First-principles data

crystal; system; functional; remark; result
isolated slab with 6 metal-atom layers built from bulk P21/c ZrO2 in the (-111) orientation; clean surfaces, 2 Al substituting for Zr and 1 O vacancy per 44 Å² cell, dopants in the surface cation layer; PBEsol on r²SCAN+rVV10 geometries; not checked against measurements; "solution energy relative to corundum and monoclinic ZrO2 0.878 eV per Al; change in the vacuum level difference across the slab relative to the undoped slab (surface closer to the dopants minus surface farther away) 0.10 eV"
a free-standing (101) film of 6 cation layers cut from tetragonal (P42/nmc) HfO2; indexed on a 3.6 × 3.6 × 5.2 Å cell, 1×2 cell, bare, doped with 2 Al for Hf and 1 O vacancy per 89 Å² cell, dopants in the middle layers; r²SCAN+rVV10; "not checked against measurements; the doped film is only metastable"; "solution energy relative to corundum and monoclinic HfO2 0.907 eV per Al; magnitude of the doping-induced change in the vacuum-level step 0.20 eV"